Relaxed structures from a DFT study of B at the coincidence interface of Rh(111) with β-Si3N4(0001)

They can include metastable forms and reference structures, such as a clean host or a free molecule. Learned potentials proposed many of the starting structures, and made any amorphous part.

A periodic cell (BN96Rh124Si72), relaxed in r2SCAN with the first 67 atoms held:
293
Lattice="13.4368 0 0 -6.7184 11.6366 0 0 0 22.7301" pbc="T T T"
Rh 10.272 2.327 1.402
Rh 6.217 4.758 1.366
Rh -0.51 6.887 1.366
Rh 3.595 9.337 1.402
Rh -5.709 11.634 1.366
Rh -0.433 11.614 1.402
Rh -0.466 2.345 1.535
Rh 4.921 2.306 1.535
Rh 8.904 4.659 1.485
Rh 2.261 6.991 1.535
Rh -1.768 9.264 1.485
Rh 6.298 9.356 1.485
Rh 11.728 0.051 1.618
Rh 7.529 2.377 1.618
Rh 0.896 9.215 1.618
Rh 3.647 0.031 1.661
Rh 8.957 0.002 1.681
Rh 2.267 2.318 1.717
Rh -1.8 4.586 1.661
Rh 0.871 4.637 1.717
Rh 3.578 4.687 1.717
Rh -3.114 6.835 1.651
Rh 4.869 7.025 1.661
Rh 7.474 7.039 1.651
Rh -4.362 9.404 1.651
N 11.208 1.064 20.898
N 2.041 1.397 20.892
N 6.912 1.42 20.898
N 4.489 4.951 20.892
N 0.186 5.294 20.892
N 8.804 5.269 20.897
N -2.246 8.872 20.897
N 6.876 9.138 20.897
N 2.033 9.158 20.898
Si 5.164 1.6 20.961
Si -1.199 2.488 20.961
Si 9.484 3.67 20.998
Si -1.53 5.523 21.014
Si 5.545 6.323 21.014
Si 2.751 7.554 20.961
Si 5.152 9.348 20.998
Si -1.201 10.26 20.998
Si -4.018 11.432 21.014
N -2.229 3.908 21.07
N 4.496 7.736 21.07
N -2.269 11.634 21.07
N 2.239 3.881 22.198
N 8.957 0.002 22.286
Si 10.708 0.246 22.33
Si 7.87 1.396 22.33
Si 1.521 2.25 22.301
N -0.155 2.424 22.279
N 4.697 2.535 22.279
Si 4.01 4.075 22.301
Si 1.185 5.318 22.301
N 2.175 6.682 22.279
N -4.48 7.76 22.282
Si 1.574 10 22.33
N 9.006 2.753 22.417
Si 8.342 6.039 22.371
N 6.59 6.101 22.415
N -1.86 6.539 22.415
Si -2.683 8.087 22.371
Si 7.775 9.152 22.371
N 4.597 10.22 22.417
N -0.169 10.305 22.417
N -4.733 10.638 22.415
Rh 6.293 1.536 3.687
Rh 11.626 1.56 3.681
Rh 2.26 8.562 3.692
Rh 7.622 8.572 3.749
Rh 0.891 1.54 3.769
Rh 3.641 1.556 3.819
Rh 8.966 1.569 3.794
Rh -0.465 3.845 3.829
Rh 4.96 3.884 3.759
Rh 7.614 3.89 3.81
Rh 10.305 3.863 3.806
Rh -1.773 6.197 3.794
Rh 0.891 6.23 3.759
Rh 3.568 6.248 3.821
Rh 6.262 6.204 3.792
Rh 8.934 6.189 3.752
Rh -3.092 8.521 3.75
Rh -0.443 8.523 3.806
Rh 4.922 8.554 3.791
Rh -4.462 10.88 3.791
Rh -1.756 10.864 3.805
Rh 0.895 10.858 3.798
Rh 3.605 10.864 3.796
Rh 6.293 10.866 3.804
Rh 2.248 3.897 3.883
Rh -0.435 0.798 5.946
Rh 2.242 0.797 5.948
Rh 7.636 0.794 5.948
Rh 4.937 5.418 5.949
Rh -4.463 7.764 5.886
Rh 4.958 0.8 5.957
Rh 10.325 0.772 5.953
Rh -1.78 3.086 5.993
Rh 0.89 3.116 6.013
Rh 3.605 3.091 6.01
Rh 6.29 3.093 5.989
Rh 8.979 3.119 5.996
Rh -3.126 5.441 5.967
Rh -0.413 5.45 5.958
Rh 7.619 5.434 5.968
Rh 2.267 5.465 6.025
Rh -1.764 7.76 5.971
Rh 0.927 7.775 5.978
Rh 3.579 7.781 5.978
Rh 6.29 7.77 5.958
Rh -5.8 10.1 5.966
Rh -3.11 10.084 5.966
Rh -0.43 10.085 6.003
Rh 2.242 10.084 5.953
Rh 4.954 10.083 5.977
Rh 0.892 0.019 8.128
Rh 3.581 0.036 8.093
Rh 8.98 0.008 8.126
Rh 6.267 0.063 8.107
Rh 6.289 4.637 8.138
Rh -1.729 4.684 8.099
Rh -3.151 7.015 8.139
Rh -0.382 7.016 8.143
Rh 4.936 6.952 8.088
Rh 7.67 7.014 8.13
Rh -4.452 9.271 8.133
Rh 3.58 9.314 8.13
Rh 4.994 11.62 8.139
Rh 2.243 2.334 8.165
Rh 10.357 2.318 8.16
Rh 7.673 2.378 8.209
Rh 3.609 4.646 8.157
Rh 0.925 4.682 8.174
Rh 9.01 4.681 8.18
Rh -1.78 9.342 8.19
Rh 6.286 9.282 8.176
Rh -0.409 2.337 8.274
Rh 4.94 2.351 8.274
Rh 2.258 7.005 8.311
Rh 0.924 9.312 8.251
Rh 6.338 6.215 10.187
Rh -1.788 6.285 10.187
Rh 4.763 8.377 10.25
Rh -4.493 10.813 10.169
Rh 9.034 1.591 10.348
Rh 2.254 3.876 10.294
Rh 10.495 3.865 10.288
Rh 3.603 10.776 10.295
Rh 0.894 10.929 10.281
Rh -1.811 11.018 10.293
Rh 11.668 1.414 10.359
Rh 6.419 1.635 10.378
Rh 9.009 6.218 10.449
Rh -0.426 8.584 10.4
Rh 6.28 10.774 10.422
Rh 0.945 1.465 10.51
Rh 3.563 1.698 10.503
Rh -0.281 3.834 10.527
Rh 5.002 3.93 10.53
Rh 7.7 3.942 10.487
Rh 3.503 6.083 10.454
Rh 7.621 8.503 10.476
Rh -3.118 8.563 10.482
Rh 0.849 6.254 10.55
B 2.186 9.848 11.308
N 2.068 1.36 12.283
Si 9.301 3.667 12.324
N 4.478 4.982 12.278
N 8.594 5.248 12.263
N 0.122 5.268 12.286
Si -1.599 5.564 12.319
Si 5.531 6.373 12.3
Si 2.688 7.418 12.252
N 4.473 7.829 12.331
N -2.228 8.737 12.328
N 6.906 9.259 12.279
Si 5.186 9.486 12.285
Si -1.163 10.08 12.331
Si -4.031 11.363 12.312
N 11.182 1.225 12.386
N 6.753 1.381 12.403
Si 5.066 1.562 12.373
Si -1.217 2.58 12.369
N 11.06 3.954 12.381
N 2.036 9.038 12.426
N -2.249 11.502 12.382
N 2.215 3.875 13.592
N 2.207 11.615 13.641
Si 10.673 0.237 13.673
Si 7.852 1.383 13.686
Si 1.537 2.272 13.675
Si 3.943 4.084 13.677
Si 1.163 5.26 13.685
Si 8.186 6.154 13.688
N 2.205 6.666 13.75
N 8.912 7.744 13.655
Si -2.788 7.923 13.728
Si 7.898 9.173 13.697
N 4.688 10.28 13.739
N -0.198 2.498 13.768
N 4.606 2.469 13.777
N 8.863 2.816 13.758
N -2.065 6.349 13.791
N 6.468 6.362 13.76
Si 1.524 10.007 13.778
N -0.209 10.139 13.774
N -4.512 10.568 13.774
N 1.984 1.411 15.148
N 4.46 4.909 15.148
N 8.686 5.288 15.145
N 4.448 7.765 15.142
N 11.176 1.035 15.166
N 6.911 1.413 15.176
Si 5.167 1.607 15.19
Si -1.222 2.449 15.185
Si 9.411 3.682 15.174
N 11.167 3.865 15.156
N 0.198 5.301 15.159
Si -1.554 5.474 15.198
Si 5.481 6.343 15.185
Si 2.708 7.551 15.172
N -2.269 8.782 15.177
N 1.995 9.156 15.206
N 6.915 9.191 15.158
Si 5.166 9.378 15.165
Si -1.231 10.199 15.192
Si -4.01 11.444 15.188
N -2.258 11.631 15.158
Si 10.686 0.187 16.599
Si 7.899 1.414 16.603
Si 1.512 2.263 16.592
N -0.239 2.438 16.619
N 4.695 2.464 16.625
N 8.923 2.847 16.625
N 2.221 3.873 16.579
Si 3.97 4.068 16.596
Si 1.181 5.291 16.597
Si 8.225 6.143 16.596
N -2.027 6.337 16.64
N 6.473 6.321 16.622
N 2.213 6.717 16.616
N 8.934 7.752 16.602
Si -2.756 7.942 16.618
Si 7.896 9.173 16.601
Si 1.51 10.023 16.628
N -0.243 10.191 16.632
N 4.696 10.22 16.62
N -4.512 10.604 16.631
N 2.219 11.63 16.599
N 11.2 1.023 18.044
N 1.987 1.405 18.038
N 4.486 4.906 18.039
N 0.207 5.319 18.044
N 8.707 5.287 18.041
N 6.924 9.194 18.049
N 6.929 1.437 18.051
Si 5.175 1.607 18.065
Si -1.214 2.458 18.062
Si 9.438 3.686 18.071
N 11.185 3.878 18.087
Si -1.545 5.49 18.09
Si 5.511 6.337 18.082
Si 2.721 7.561 18.059
N 4.469 7.755 18.082
N -2.24 8.786 18.055
N 1.988 9.164 18.058
Si 5.173 9.364 18.07
Si -1.217 10.217 18.081
Si -4.006 11.439 18.083
N -2.256 11.633 18.088
N 8.951 0 19.51
Si 10.701 0.182 19.483
Si 7.92 1.424 19.481
Si 1.518 2.266 19.475
N -0.232 2.45 19.491
N 4.701 2.459 19.497
N 8.956 2.844 19.524
N 2.233 3.878 19.489
Si 3.986 4.066 19.478
Si 1.196 5.303 19.476
Si 8.251 6.143 19.489
N 6.501 6.317 19.528
N -2.015 6.356 19.536
N 2.231 6.725 19.494
N 8.95 7.756 19.513
Si -2.741 7.957 19.498
Si 7.903 9.17 19.49
Si 1.517 10.031 19.488
N -0.231 10.219 19.524
N 4.692 10.21 19.523
N -4.51 10.599 19.533

A periodic cell (BN96Rh125Si72), relaxed in r2SCAN with the first 67 atoms held:
294
Lattice="13.4368 0 0 -6.7184 11.6366 0 0 0 22.7301" pbc="T T T"
Rh 10.272 2.327 1.402
Rh 6.217 4.758 1.366
Rh -0.51 6.887 1.366
Rh 3.595 9.337 1.402
Rh -5.709 11.634 1.366
Rh -0.433 11.614 1.402
Rh -0.466 2.345 1.535
Rh 4.921 2.306 1.535
Rh 8.904 4.659 1.485
Rh 2.261 6.991 1.535
Rh -1.768 9.264 1.485
Rh 6.298 9.356 1.485
Rh 11.728 0.051 1.618
Rh 7.529 2.377 1.618
Rh 0.896 9.215 1.618
Rh 3.647 0.031 1.661
Rh 8.957 0.002 1.681
Rh 2.267 2.318 1.717
Rh -1.8 4.586 1.661
Rh 0.871 4.637 1.717
Rh 3.578 4.687 1.717
Rh -3.114 6.835 1.651
Rh 4.869 7.025 1.661
Rh 7.474 7.039 1.651
Rh -4.362 9.404 1.651
N 11.208 1.064 20.898
N 2.041 1.397 20.892
N 6.912 1.42 20.898
N 4.489 4.951 20.892
N 0.186 5.294 20.892
N 8.804 5.269 20.897
N -2.246 8.872 20.897
N 6.876 9.138 20.897
N 2.033 9.158 20.898
Si 5.164 1.6 20.961
Si -1.199 2.488 20.961
Si 9.484 3.67 20.998
Si -1.53 5.523 21.014
Si 5.545 6.323 21.014
Si 2.751 7.554 20.961
Si 5.152 9.348 20.998
Si -1.201 10.26 20.998
Si -4.018 11.432 21.014
N -2.229 3.908 21.07
N 4.496 7.736 21.07
N -2.269 11.634 21.07
N 2.239 3.881 22.198
N 8.957 0.002 22.286
Si 10.708 0.246 22.33
Si 7.87 1.396 22.33
Si 1.521 2.25 22.301
N -0.155 2.424 22.279
N 4.697 2.535 22.279
Si 4.01 4.075 22.301
Si 1.185 5.318 22.301
N 2.175 6.682 22.279
N -4.48 7.76 22.282
Si 1.574 10 22.33
N 9.006 2.753 22.417
Si 8.342 6.039 22.371
N 6.59 6.101 22.415
N -1.86 6.539 22.415
Si -2.683 8.087 22.371
Si 7.775 9.152 22.371
N 4.597 10.22 22.417
N -0.169 10.305 22.417
N -4.733 10.638 22.415
Rh 6.299 1.53 3.685
Rh 11.63 1.548 3.69
Rh 4.969 3.883 3.743
Rh 8.939 6.183 3.748
Rh -3.091 8.51 3.738
Rh 2.261 8.556 3.687
Rh 7.62 8.566 3.743
Rh 0.891 1.528 3.756
Rh 3.642 1.551 3.807
Rh 8.97 1.562 3.79
Rh -0.464 3.835 3.816
Rh 7.621 3.891 3.797
Rh 10.307 3.856 3.793
Rh -1.767 6.186 3.788
Rh 0.894 6.223 3.756
Rh 3.57 6.247 3.821
Rh 6.263 6.204 3.791
Rh -0.44 8.514 3.8
Rh 4.921 8.548 3.797
Rh -4.463 10.874 3.786
Rh -1.758 10.862 3.79
Rh 0.899 10.851 3.794
Rh 3.606 10.855 3.798
Rh 6.294 10.86 3.801
Rh 2.248 3.878 3.863
Rh 2.248 0.783 5.934
Rh 7.648 0.785 5.945
Rh 6.316 3.096 5.946
Rh -0.416 5.437 5.943
Rh 4.949 5.417 5.936
Rh -4.461 7.758 5.88
Rh -3.112 10.064 5.941
Rh -0.443 0.77 5.968
Rh 4.98 0.78 5.955
Rh 10.329 0.759 5.951
Rh -1.768 3.074 5.995
Rh 0.893 3.103 5.992
Rh 3.615 3.091 5.967
Rh 8.996 3.117 5.977
Rh -3.121 5.43 5.958
Rh 2.268 5.444 5.998
Rh 7.631 5.433 5.955
Rh -1.768 7.745 5.959
Rh 0.921 7.761 5.971
Rh 3.582 7.768 5.986
Rh 6.295 7.765 5.958
Rh -5.8 10.088 5.961
Rh -0.44 10.079 5.973
Rh 2.243 10.076 5.953
Rh 4.948 10.072 5.989
Rh 3.587 0.009 8.063
Rh 6.307 0.035 8.135
Rh 2.272 2.328 8.109
Rh 10.355 2.308 8.145
Rh 5.024 2.384 8.115
Rh 3.627 4.638 8.132
Rh 6.314 4.642 8.126
Rh -1.733 4.663 8.1
Rh 0.917 4.652 8.147
Rh 4.943 6.938 8.094
Rh -3.154 6.999 8.134
Rh -0.408 6.987 8.131
Rh 7.673 7.005 8.132
Rh -4.448 9.263 8.129
Rh 3.569 9.277 8.149
Rh -5.81 11.62 8.099
Rh 2.269 11.631 8.123
Rh -0.419 2.327 8.23
Rh 7.693 2.373 8.171
Rh 9.017 4.674 8.176
Rh -1.795 9.32 8.164
Rh 0.871 9.306 8.162
Rh 6.288 9.261 8.174
Rh 4.965 11.578 8.194
Rh 2.249 6.951 8.263
Rh 3.772 1.587 10.207
Rh 6.353 6.195 10.189
Rh -1.801 6.262 10.186
Rh -4.477 10.811 10.198
Rh 0.866 1.411 10.302
Rh 9.039 1.541 10.297
Rh 6.459 1.61 10.341
Rh 10.487 3.838 10.303
Rh 2.279 3.859 10.311
Rh 4.828 8.392 10.292
Rh 3.588 10.799 10.331
Rh 0.911 10.877 10.295
Rh -1.796 10.952 10.284
Rh 11.646 1.404 10.381
Rh -0.474 8.56 10.395
Rh 2.136 8.586 10.353
Rh 6.281 10.761 10.428
Rh -0.288 3.799 10.535
Rh 5.019 3.94 10.517
Rh 7.714 3.901 10.456
Rh 3.495 6.069 10.52
Rh 0.832 6.173 10.501
Rh 9.005 6.211 10.458
Rh -3.123 8.545 10.47
Rh 7.612 8.497 10.48
B 2.38 2.204 11.452
Si 5.069 1.581 12.322
Si 9.296 3.713 12.332
N 4.471 4.992 12.28
N 0.134 5.265 12.29
N 8.629 5.299 12.289
Si -1.588 5.572 12.325
Si 5.584 6.344 12.314
N -2.231 8.743 12.325
N 6.959 9.278 12.297
Si 5.247 9.489 12.326
Si -1.176 10.091 12.338
Si -4.045 11.373 12.348
N 11.252 1.218 12.41
N 6.756 1.387 12.378
Si -1.214 2.608 12.405
N 11.06 3.967 12.398
Si 2.812 7.504 12.363
N 4.583 7.826 12.379
N 2.133 9.066 12.384
N -2.265 11.525 12.365
N 2.012 1.378 12.544
N 8.944 0.009 13.608
Si 10.687 0.251 13.684
Si 7.86 1.395 13.667
N 4.612 2.478 13.749
N 2.21 3.883 13.675
Si 3.945 4.094 13.691
Si 1.17 5.282 13.696
Si 8.209 6.175 13.716
N 8.929 7.762 13.687
Si -2.772 7.933 13.734
Si 7.921 9.185 13.727
Si 1.561 10.015 13.669
N -0.225 2.55 13.836
N 8.86 2.84 13.752
N 6.491 6.344 13.785
N -2.051 6.361 13.794
N 2.242 6.662 13.768
N -0.193 10.161 13.751
N 4.718 10.298 13.757
N -4.504 10.586 13.814
Si 1.482 2.313 13.876
N 4.468 0.006 15.157
N 11.172 1.05 15.185
N 6.916 1.425 15.16
Si 5.173 1.62 15.171
Si -1.25 2.472 15.232
Si 9.403 3.696 15.181
N 11.155 3.887 15.183
N 4.469 4.914 15.159
N 0.2 5.327 15.166
N 8.698 5.303 15.164
Si -1.553 5.49 15.207
Si 5.489 6.349 15.198
Si 2.708 7.578 15.184
N 4.456 7.774 15.157
N -2.252 8.795 15.178
N 2.003 9.182 15.163
N 6.923 9.195 15.176
Si 5.175 9.387 15.181
Si -1.21 10.213 15.179
Si -3.997 11.451 15.228
N 1.973 1.411 15.261
N 8.938 0.003 16.593
Si 10.682 0.194 16.61
Si 7.898 1.419 16.594
N 4.698 2.47 16.616
N 8.917 2.855 16.627
N 2.217 3.885 16.612
Si 3.971 4.073 16.603
Si 1.181 5.309 16.606
Si 8.23 6.154 16.61
N 6.478 6.33 16.635
N -2.024 6.35 16.647
N 2.212 6.734 16.621
N 8.942 7.761 16.614
Si -2.747 7.955 16.62
Si 7.902 9.176 16.618
Si 1.516 10.032 16.597
N -0.237 10.203 16.625
N 4.698 10.23 16.632
Si 1.502 2.278 16.673
N -0.248 2.458 16.655
N -4.5 10.601 16.658
N 6.929 1.441 18.045
N 4.488 4.911 18.045
N 0.204 5.33 18.05
N 8.707 5.292 18.049
N 1.989 9.175 18.043
N 4.466 0.003 18.089
N 11.194 1.03 18.055
N 1.988 1.405 18.083
Si 5.177 1.613 18.059
Si -1.226 2.467 18.086
Si 9.432 3.691 18.076
N 11.177 3.887 18.1
Si -1.548 5.498 18.094
Si 5.512 6.343 18.089
Si 2.721 7.573 18.062
N 4.47 7.76 18.089
N -2.234 8.794 18.058
N 6.924 9.197 18.059
Si 5.174 9.369 18.078
Si -1.21 10.224 18.076
Si -3.999 11.44 18.104
N 8.949 0.001 19.51
Si 10.696 0.183 19.488
Si 7.917 1.425 19.479
Si 1.516 2.276 19.5
N -0.233 2.459 19.503
N 4.702 2.461 19.494
N 8.952 2.845 19.525
N 2.232 3.885 19.5
Si 3.987 4.067 19.48
Si 1.196 5.311 19.479
Si 8.252 6.146 19.495
N 6.503 6.321 19.532
N -2.016 6.361 19.54
N 2.23 6.731 19.494
N 8.952 7.758 19.516
Si -2.739 7.962 19.498
Si 7.904 9.169 19.496
Si 1.517 10.032 19.481
N -0.23 10.222 19.523
N 4.691 10.213 19.528
N -4.505 10.594 19.543

A periodic cell (BN96Rh125Si72), relaxed in r2SCAN with the first 67 atoms held:
294
Lattice="13.4368 0 0 -6.7184 11.6366 0 0 0 22.7301" pbc="T T T"
Rh 10.272 2.327 1.402
Rh 6.217 4.758 1.366
Rh -0.51 6.887 1.366
Rh 3.595 9.337 1.402
Rh -5.709 11.634 1.366
Rh -0.433 11.614 1.402
Rh -0.466 2.345 1.535
Rh 4.921 2.306 1.535
Rh 8.904 4.659 1.485
Rh 2.261 6.991 1.535
Rh -1.768 9.264 1.485
Rh 6.298 9.356 1.485
Rh 11.728 0.051 1.618
Rh 7.529 2.377 1.618
Rh 0.896 9.215 1.618
Rh 3.647 0.031 1.661
Rh 8.957 0.002 1.681
Rh 2.267 2.318 1.717
Rh -1.8 4.586 1.661
Rh 0.871 4.637 1.717
Rh 3.578 4.687 1.717
Rh -3.114 6.835 1.651
Rh 4.869 7.025 1.661
Rh 7.474 7.039 1.651
Rh -4.362 9.404 1.651
N 11.208 1.064 20.898
N 2.041 1.397 20.892
N 6.912 1.42 20.898
N 4.489 4.951 20.892
N 0.186 5.294 20.892
N 8.804 5.269 20.897
N -2.246 8.872 20.897
N 6.876 9.138 20.897
N 2.033 9.158 20.898
Si 5.164 1.6 20.961
Si -1.199 2.488 20.961
Si 9.484 3.67 20.998
Si -1.53 5.523 21.014
Si 5.545 6.323 21.014
Si 2.751 7.554 20.961
Si 5.152 9.348 20.998
Si -1.201 10.26 20.998
Si -4.018 11.432 21.014
N -2.229 3.908 21.07
N 4.496 7.736 21.07
N -2.269 11.634 21.07
N 2.239 3.881 22.198
N 8.957 0.002 22.286
Si 10.708 0.246 22.33
Si 7.87 1.396 22.33
Si 1.521 2.25 22.301
N -0.155 2.424 22.279
N 4.697 2.535 22.279
Si 4.01 4.075 22.301
Si 1.185 5.318 22.301
N 2.175 6.682 22.279
N -4.48 7.76 22.282
Si 1.574 10 22.33
N 9.006 2.753 22.417
Si 8.342 6.039 22.371
N 6.59 6.101 22.415
N -1.86 6.539 22.415
Si -2.683 8.087 22.371
Si 7.775 9.152 22.371
N 4.597 10.22 22.417
N -0.169 10.305 22.417
N -4.733 10.638 22.415
Rh 6.285 1.535 3.691
Rh 11.617 1.55 3.686
Rh 8.925 6.185 3.748
Rh -3.108 8.519 3.742
Rh 2.253 8.559 3.686
Rh 7.609 8.571 3.748
Rh 0.883 1.529 3.758
Rh 3.63 1.555 3.821
Rh 8.953 1.565 3.794
Rh -0.472 3.83 3.815
Rh 4.95 3.881 3.764
Rh 7.603 3.889 3.805
Rh 10.294 3.858 3.799
Rh -1.784 6.189 3.784
Rh 0.882 6.226 3.752
Rh 3.561 6.245 3.823
Rh 6.252 6.203 3.791
Rh -0.456 8.523 3.794
Rh 4.912 8.55 3.792
Rh -4.472 10.877 3.79
Rh -1.774 10.873 3.798
Rh 0.883 10.858 3.791
Rh 3.592 10.858 3.799
Rh 6.284 10.863 3.803
Rh 2.242 3.878 3.871
Rh 2.226 0.788 5.947
Rh 10.31 0.767 5.949
Rh -0.424 5.418 5.926
Rh -1.799 7.765 5.936
Rh 0.902 7.767 5.939
Rh 8.951 7.759 5.88
Rh 2.228 10.083 5.945
Rh 4.953 0.792 5.982
Rh 7.621 0.791 5.953
Rh 12.977 0.782 5.971
Rh 0.877 3.096 5.997
Rh 3.594 3.084 6.008
Rh 6.277 3.09 5.982
Rh 8.964 3.115 5.987
Rh 11.64 3.071 5.98
Rh 2.252 5.446 6.006
Rh 4.925 5.412 5.953
Rh 7.604 5.428 5.963
Rh 10.293 5.432 5.96
Rh 3.563 7.777 5.988
Rh 6.275 7.765 5.958
Rh -5.819 10.095 5.967
Rh -3.139 10.084 5.959
Rh -0.474 10.087 5.978
Rh 4.941 10.079 5.974
Rh -0.529 6.953 8.042
Rh 0.879 0.009 8.127
Rh 3.556 0.033 8.096
Rh 8.967 0.013 8.13
Rh 10.335 2.309 8.15
Rh -1.756 4.65 8.094
Rh 0.901 4.639 8.147
Rh 6.277 4.63 8.135
Rh 4.932 6.95 8.099
Rh -3.181 7.005 8.134
Rh 7.649 7.005 8.126
Rh -4.484 9.263 8.137
Rh 3.582 9.313 8.139
Rh 0.857 9.401 8.131
Rh 6.267 0.05 8.158
Rh 2.232 2.317 8.159
Rh 7.653 2.376 8.188
Rh 3.595 4.637 8.162
Rh 8.991 4.672 8.176
Rh 2.286 6.943 8.225
Rh -1.838 9.343 8.187
Rh 6.274 9.274 8.18
Rh 4.955 11.595 8.174
Rh -0.427 2.318 8.261
Rh 4.926 2.344 8.268
B 0.757 7.75 9.382
Rh -1.823 6.249 10.196
Rh 6.338 6.203 10.184
Rh -4.519 10.809 10.183
Rh 9.006 1.564 10.324
Rh 10.469 3.839 10.296
Rh 2.248 3.866 10.286
Rh 4.809 8.414 10.302
Rh 3.57 10.841 10.296
Rh 0.867 10.94 10.337
Rh -1.844 11.025 10.3
Rh 11.646 1.414 10.361
Rh 6.399 1.632 10.367
Rh 6.264 10.788 10.433
Rh 0.935 1.463 10.512
Rh 3.551 1.698 10.509
Rh -0.31 3.798 10.496
Rh 4.997 3.929 10.53
Rh 7.688 3.919 10.463
Rh 3.522 6.07 10.538
Rh 8.989 6.209 10.458
Rh 7.597 8.505 10.482
Rh -3.185 8.562 10.467
Rh 2.176 8.673 10.462
Rh 0.864 6.099 10.592
Rh -0.626 8.59 10.625
N 2.072 1.365 12.283
Si 9.307 3.688 12.329
N 4.503 4.991 12.285
N 0.127 5.246 12.339
N 8.64 5.279 12.288
Si -1.583 5.548 12.33
Si 5.616 6.342 12.32
N -2.161 8.741 12.305
N 6.977 9.259 12.302
Si 5.272 9.476 12.333
Si -4.028 11.371 12.318
N 11.235 1.205 12.389
N 6.77 1.351 12.395
Si 5.082 1.575 12.368
Si -1.194 2.574 12.373
N 11.073 3.941 12.386
Si 2.838 7.476 12.402
N 4.608 7.814 12.392
Si -1.134 10.143 12.381
N -2.248 11.519 12.392
N 2.168 9.037 12.466
N 8.961 0 13.629
N 2.241 3.872 13.603
Si 10.702 0.24 13.678
Si 7.877 1.384 13.682
Si 1.557 2.274 13.682
Si 3.964 4.091 13.687
Si 1.191 5.256 13.711
Si 8.243 6.167 13.716
N -4.468 7.758 13.671
Si -2.73 7.929 13.723
Si 7.95 9.175 13.722
Si 1.585 10.011 13.714
N -0.175 2.504 13.774
N 4.637 2.479 13.777
N 8.872 2.83 13.757
N -2.038 6.349 13.795
N 6.524 6.342 13.79
N 2.268 6.632 13.801
N -0.165 10.173 13.793
N 4.737 10.29 13.754
N -4.477 10.577 13.789
N 4.489 0.002 15.167
N 11.199 1.041 15.17
N 2.008 1.416 15.155
N 6.934 1.42 15.174
Si 5.194 1.615 15.191
Si -1.2 2.452 15.189
Si 9.434 3.684 15.179
N 11.191 3.868 15.158
N 4.49 4.91 15.157
N 0.22 5.305 15.176
N 8.729 5.296 15.166
Si -1.531 5.476 15.205
Si 5.512 6.343 15.198
Si 2.728 7.566 15.204
N 4.477 7.767 15.161
N -2.227 8.789 15.175
N 2.023 9.171 15.197
N 6.946 9.188 15.168
Si 5.196 9.381 15.179
Si -1.191 10.212 15.204
Si -3.979 11.453 15.2
N 8.958 0.001 16.599
Si 10.704 0.192 16.601
Si 7.918 1.417 16.603
Si 1.531 2.268 16.598
N -0.22 2.442 16.624
N 4.713 2.468 16.626
N 8.941 2.85 16.628
N 2.241 3.879 16.587
Si 3.99 4.071 16.6
Si 1.2 5.297 16.611
Si 8.25 6.148 16.61
N -2.007 6.341 16.642
N 6.497 6.323 16.637
N 2.228 6.725 16.637
N -4.478 7.758 16.609
Si -2.73 7.948 16.615
Si 7.92 9.177 16.612
Si 1.533 10.029 16.618
N -0.219 10.2 16.646
N 4.718 10.227 16.627
N -4.489 10.608 16.638
N 11.212 1.027 18.047
N 2.001 1.409 18.043
N 6.941 1.441 18.049
N 4.5 4.91 18.044
N 4.476 0 18.093
Si 5.188 1.609 18.066
Si -1.201 2.461 18.064
Si 9.451 3.688 18.075
N -2.24 3.881 18.089
N 0.218 5.32 18.051
N 8.723 5.289 18.052
Si -1.534 5.492 18.092
Si 5.524 6.34 18.088
Si 2.734 7.569 18.072
N 4.483 7.759 18.09
N -2.225 8.79 18.056
N 2.004 9.172 18.059
N 6.937 9.196 18.052
Si 5.187 9.368 18.076
Si -1.202 10.221 18.086
Si -3.991 11.443 18.09
N 8.958 0.003 19.512
Si 10.706 0.184 19.482
Si 7.925 1.425 19.483
Si 1.524 2.269 19.477
N -0.225 2.452 19.495
N 4.708 2.46 19.496
N 8.962 2.844 19.525
N 2.24 3.88 19.492
Si 3.993 4.066 19.478
Si 1.202 5.304 19.482
Si 8.258 6.145 19.494
N 6.509 6.319 19.535
N -2.01 6.358 19.536
N 2.236 6.726 19.5
N -4.48 7.759 19.516
Si -2.734 7.959 19.496
Si 7.909 9.171 19.495
Si 1.524 10.034 19.487
N -0.224 10.222 19.53
N 4.699 10.213 19.525
N -4.503 10.599 19.535
